Simulation summary

| Crystal | Space group | System | Functional | net magnetic moment μ [μ_B/atom] |
|---|---|---|---|---|
| Co3Pt2Cu3 | P4mm | -3% biaxial strain in the (001) plane | LDA | 0.66 |